Simulation summary

| Formula | Symmetry | System | Theory | Remark | Result |
|---|---|---|---|---|---|
| Ir(111) with one fcc-bound O atom per four top-layer Ir atoms (2×2 periodicity) | - | C atom (in C6H5CoO; bonded to H, 2 C and Co; one of 5 alike) of reacted CoCp(CO)2 (split into C6H5CoO (on Ir) and CO (on Ir)), adsorption density 0.98 nm⁻² | r²SCAN on r²SCAN+rVV10 geometries | other products may be lower | Bader effective charge of carbon in the ground state -0.11 e; final-state Bader charge of C, including the core-hole charge -1.24 e; Bader electron gain ΔN of the adsorbate in response to core ionization (overestimates the transferred charge) 0.85; spread of initial-state C 1s binding-energy shifts over like sites (maximum minus minimum) 0.14 eV |
| hydroxylated monoclinic HfO₂(1̄11) surface (2.3 terminal OH/nm², 2.3 bridging OH/nm²) | - | C atom (bonded to 3 H and Ga; C-Ga 1.99 Å; one of 2 alike) of intact adsorbed GaMe3, adsorption density 0.76 nm⁻² | r²SCAN on r²SCAN+rVV10 geometries | - | Bader effective charge of carbon in the ground state -0.49 e; final-state Bader charge of C, including the core-hole charge -1.23 e; Bader electron gain ΔN of the adsorbate in response to core ionization (overestimates the transferred charge) 0.13 |
| CuAl₂ | I4/mcm | C interstitial (Cᵢ), most favorable position, C 4-fold coordinated by Al | r²SCAN | - | C Bader charge -2.65 e; C Bader volume 17.8 Å3 |
| clean (0001)-oriented α-Al₂O₃ surface | - | C atom (in C2H6FSi; bonded to 3 H and Si; one of 2 alike) of reacted SiMe3F (split into C2H6FSi (on Al and O) and CH3 (on Al)), adsorption density 0.73 nm⁻² | r²SCAN on r²SCAN+rVV10 geometries | other products may be lower | Bader effective charge of carbon in the ground state -0.76 e; final-state Bader charge of C, including the core-hole charge -1.44 e; Bader electron gain ΔN of the adsorbate in response to core ionization (overestimates the transferred charge) 0.10; spread of initial-state C 1s binding-energy shifts over like sites (maximum minus minimum) 0.05 eV |
| β-Si₃N₄(0001) surface with 6.0 NH₂ and 6.0 NH groups per nm² | - | C atom (bonded to 2 H, C and Zn; one of 2 alike) of intact adsorbed ZnEt2, adsorption density 0.67 nm⁻² | r²SCAN on r²SCAN+rVV10 geometries | - | Bader effective charge of carbon in the ground state -0.30 e; final-state Bader charge of C, including the core-hole charge -1.12 e; Bader electron gain ΔN of the adsorbate in response to core ionization (overestimates the transferred charge) 0.10; spread of initial-state C 1s binding-energy shifts over like sites (maximum minus minimum) 0.09 eV |
| Ru(0001), with a quarter layer of O in hcp hollows (2×2) | - | C atom (bonded to 3 C and Ru; one of 2 alike) of intact adsorbed tricarbonyl(2,3-dimethylbutadiene)ruthenium, coverage 0.99 per nm² | r²SCAN on r²SCAN+rVV10 geometries | at best metastable, as a reacted form is lower | Bader effective charge of carbon in the ground state -0.10 e; final-state Bader charge of C, including the core-hole charge -1.20 e; Bader electron gain ΔN of the adsorbate in response to core ionization (overestimates the transferred charge) 0.83 |
| SiO₂ (amorphous, 4.1 surface OH per nm²) | - | C atom (in C12H14Hf; bonded to 3 C and Hf; one of 2 alike) of the adsorbed product of the step O-H* + O-Hf(MeCp)2(OMe)* → (O)2Hf(MeCp)2* + MeOH (earlier: Hf(MeCp)2Me(OMe) binds at O-H and loses Me as CH4), adsorption density 0.69 nm⁻² | r²SCAN on r²SCAN+rVV10 geometries | one small patch, and a learned potential made the glass; the surface is metastable, as it has a lower form; the product may have lower forms | Bader effective charge of carbon in the ground state -0.11 e; final-state Bader charge of C, including the core-hole charge -1.26 e; Bader electron gain ΔN of the adsorbate in response to core ionization (overestimates the transferred charge) 0.11; spread of initial-state C 1s binding-energy shifts over like sites (maximum minus minimum) 0.07 eV |
| p(2×1)-O/Mo(110) (0.5 ML, threefold hollow) | - | C atom (bonded to 3 H and C) of intact adsorbed EtSH, adsorption density 0.89 nm⁻² | r²SCAN on r²SCAN+rVV10 geometries | at best metastable, as a reacted form is lower | Bader effective charge of carbon in the ground state 0.06 e |
| Si(100)-(2×1), with one OH and one H on each dimer, and every OH on the same side of the row | - | C atom (in C12H33HfN4; bonded to 3 H and C; C-C 1.53 Å; one of 3 alike) of reacted Hf(NEtMe)4 (turned into C12H33HfN4 (with H from the slab, on O)), coverage 0.42 per nm² | r²SCAN on r²SCAN+rVV10 geometries | other products may be lower | Bader effective charge of carbon in the ground state 0.04 e; final-state Bader charge of C, including the core-hole charge -1.09 e; Bader electron gain ΔN of the adsorbate in response to core ionization (overestimates the transferred charge) 0.10; spread of initial-state C 1s binding-energy shifts over like sites (maximum minus minimum) 0.21 eV |
| CuAu-I ordered In₀.₅Ga₀.₅As | - | C–C defect pair (CAs–CAs), In and Ga in alternate (001) planes (the real alloy is mostly random), charge +2, atom: C with 1 C at 1.26 Å and 1 Ga at 2.03 Å, part of the defect | r²SCAN | leaves out electrons in basins with no nucleus | ground-state partial charge on carbon from Bader analysis -0.02 e |
| bare CoSi2(111), ending in a Si-Co-Si trilayer | - | C atom (in C2H5Zn; bonded to 2 H, C and Zn) of reacted ZnEt2 (split into C2H5Zn (on Co and Si) and C2H5 (on Si)), coverage 0.91 per nm² | r²SCAN on r²SCAN+rVV10 geometries | other products may be lower | Bader effective charge of carbon in the ground state -0.23 e; final-state Bader charge of C, including the core-hole charge -1.13 e; Bader electron gain ΔN of the adsorbate in response to core ionization (overestimates the transferred charge) 0.56 |
| bare Ge(100), with buckled dimers (p(2×2)) | - | C atom (in CH3; bonded to 3 H, and to Ge of the surface) of reacted AlMe2Cl (split into CH3AlCl (on Ge) and CH3 (on Ge)), coverage 0.78 per nm² | r²SCAN on r²SCAN+rVV10 geometries | other products may be lower | Bader effective charge of carbon in the ground state -0.30 e; final-state Bader charge of C, including the core-hole charge -1.21 e; Bader electron gain ΔN of the adsorbate in response to core ionization (overestimates the transferred charge) 0.45 |